Calculations on C49 HfSi2 (Cmcm) with PBEsol + Boltzmann transport (remark: the same calculation in r2SCAN missed its lab check) yield an electron mean free path at 295 K, as ρλ over the phonon-limited resistivity (along a) of 15.5 nm, an electron mean free path at 295 K, as ρλ over the phonon-limited resistivity (along b) of 12.0 nm, an electron mean free path at 295 K, as ρλ over the phonon-limited resistivity (along c) of 15.0 nm, a current-weighted electron mean free path at 295 K (along a) of 17.2 nm, a current-weighted electron mean free path at 295 K (along b) of 13.0 nm and a current-weighted electron mean free path at 295 K (along c) of 16.5 nm.
With PBEsol + Boltzmann transport, we obtain for SrAu5 (P6/mmm) (remark: the same calculation in r2SCAN missed its lab check) an electron mean free path at 295 K, as ρλ over the phonon-limited resistivity (along a) of 10.6 nm, an electron mean free path at 295 K, as ρλ over the phonon-limited resistivity (along c) of 12.9 nm, a current-weighted electron mean free path at 295 K (along a) of 12.0 nm and a current-weighted electron mean free path at 295 K (along c) of 13.4 nm.
Calculations on Ta2Si (I4/mcm) with r2SCAN+SOC + Boltzmann transport (remark: the same calculation in r2SCAN missed its lab check) yield an electron mean free path at 295 K, as ρλ over the phonon-limited resistivity (along a) of 5.75 nm, an electron mean free path at 295 K, as ρλ over the phonon-limited resistivity (along c) of 6.62 nm, a current-weighted electron mean free path at 295 K (along a) of 6.38 nm and a current-weighted electron mean free path at 295 K (along c) of 7.29 nm.
With r2SCAN + Boltzmann transport, we obtain for LiCu2Si (Fm-3m) (remark: this method missed its lab check) an electron mean free path at 295 K, as ρλ over the phonon-limited resistivity of 17.2 nm and a current-weighted electron mean free path at 295 K of 18.8 nm.
Calculations on D03 Cu3Al with r2SCAN + Boltzmann transport (remark: this method missed its lab check; the phonons aren't converged; the lattice has imaginary phonons at 295 K in one or more functionals) yield an electron mean free path at 295 K, as ρλ over the phonon-limited resistivity of 16.7 nm and a current-weighted electron mean free path at 295 K of 17.4 nm.
Calculations on Ni3Sn (Pmmn, orthorhombic) (a < b setting) with PBEsol + Boltzmann transport (remark: the same calculation in r2SCAN missed its lab check) yield an electron mean free path at 295 K, as ρλ over the phonon-limited resistivity (along a) of 13.3 nm, an electron mean free path at 295 K, as ρλ over the phonon-limited resistivity (along b) of 14.2 nm, an electron mean free path at 295 K, as ρλ over the phonon-limited resistivity (along c) of 13.4 nm, a current-weighted electron mean free path at 295 K (along a) of 14.3 nm, a current-weighted electron mean free path at 295 K (along b) of 14.9 nm and a current-weighted electron mean free path at 295 K (along c) of 14.3 nm.
With r2SCAN+SOC + Boltzmann transport, we obtain for L12 TiIr3 (Pm-3m, cubic) (remark: the same calculation in r2SCAN missed its lab check) an electron mean free path at 295 K, as ρλ over the phonon-limited resistivity of 6.10 nm and a current-weighted electron mean free path at 295 K of 7.22 nm.
With RPBE + Boltzmann transport, we obtain for SrCu2Si2 (I4/mmm) (remark: the same calculation in r2SCAN missed its lab check) an electron mean free path at 295 K, as ρλ over the phonon-limited resistivity (along a) of 11.8 nm, an electron mean free path at 295 K, as ρλ over the phonon-limited resistivity (along c) of 13.3 nm, a current-weighted electron mean free path at 295 K (along a) of 12.3 nm and a current-weighted electron mean free path at 295 K (along c) of 13.5 nm.
Calculations on L12 Ag3In with RPBE + Boltzmann transport (remark: the same calculation in r2SCAN missed its lab check) yield an electron mean free path at 295 K, as ρλ over the phonon-limited resistivity of 13.8 nm and a current-weighted electron mean free path at 295 K of 14.5 nm.
Calculations on B20 rhodium silicide with PBEsol + Boltzmann transport (remark: the same calculation in r2SCAN missed its lab check) yield an electron mean free path at 295 K, as ρλ over the phonon-limited resistivity of 11.7 nm and a current-weighted electron mean free path at 295 K of 16.0 nm.
Calculations on Li2RhAl (F-43m, cubic) with r2SCAN+SOC + Boltzmann transport (remark: the same calculation in r2SCAN missed its lab check) yield an electron mean free path at 295 K, as ρλ over the phonon-limited resistivity of 12.8 nm and a current-weighted electron mean free path at 295 K of 13.3 nm.
With RPBE + Boltzmann transport, we obtain for CsCl-type TiRe (remark: the same calculation in r2SCAN missed its lab check) an electron mean free path at 295 K, as ρλ over the phonon-limited resistivity of 9.62 nm and a current-weighted electron mean free path at 295 K of 10.8 nm.
Calculations on orthorhombic nickel monosilicide (Pnma, orthorhombic) with PBEsol + Boltzmann transport (remark: the same calculation in r2SCAN missed its lab check) yield an electron mean free path at 295 K, as ρλ over the phonon-limited resistivity (along a) of 12.9 nm, an electron mean free path at 295 K, as ρλ over the phonon-limited resistivity (along b) of 14.6 nm, an electron mean free path at 295 K, as ρλ over the phonon-limited resistivity (along c) of 16.8 nm, a current-weighted electron mean free path at 295 K (along a) of 13.7 nm, a current-weighted electron mean free path at 295 K (along b) of 15.6 nm and a current-weighted electron mean free path at 295 K (along c) of 17.1 nm.
With PBEsol + Boltzmann transport, we obtain for LaCu2 (P6/mmm, hexagonal) (remark: the same calculation in r2SCAN missed its lab check) an electron mean free path at 295 K, as ρλ over the phonon-limited resistivity (along a) of 6.38 nm, an electron mean free path at 295 K, as ρλ over the phonon-limited resistivity (along c) of 6.01 nm, a current-weighted electron mean free path at 295 K (along a) of 6.72 nm and a current-weighted electron mean free path at 295 K (along c) of 6.65 nm.
With r2SCAN+SOC + Boltzmann transport, we obtain for TiPt8 (I4/mmm, tetragonal) (remark: the same calculation in r2SCAN missed its lab check) an electron mean free path at 295 K, as ρλ over the phonon-limited resistivity (along a) of 4.76 nm, an electron mean free path at 295 K, as ρλ over the phonon-limited resistivity (along c) of 4.99 nm, a current-weighted electron mean free path at 295 K (along a) of 5.66 nm and a current-weighted electron mean free path at 295 K (along c) of 5.89 nm.
Calculations on Re3N (P-6m2, hexagonal) with r2SCAN+SOC + Boltzmann transport (remark: the same calculation in r2SCAN missed its lab check) yield an electron mean free path at 295 K, as ρλ over the phonon-limited resistivity (along a) of 5.91 nm, an electron mean free path at 295 K, as ρλ over the phonon-limited resistivity (along c) of 5.39 nm, a current-weighted electron mean free path at 295 K (along a) of 6.54 nm and a current-weighted electron mean free path at 295 K (along c) of 5.69 nm.